Simulation summary

monoclinic ordered In₀.₅Ga₂.₅S₄ in #9, temperature: 300; Boltzmann equation in r²SCAN+rVV10; average lattice thermal conductivity at room temperature (r2SCAN+rVV10): 0.81 W/(m·K); lowest principal lattice thermal conductivity at room temperature from the phonon Boltzmann equation with r2SCAN force constants: 0.66 W/(m·K); lattice thermal conductivity anisotropy ratio κ_max/κ_min at room temperature (BTE, r2SCAN): 1.43; average frequency-normalised phonon linewidth at room temperature (Boltzmann transport, r2SCAN): 2.80 %; r2SCAN BTE coherent share of κ_lat at room temperature: 25.00 %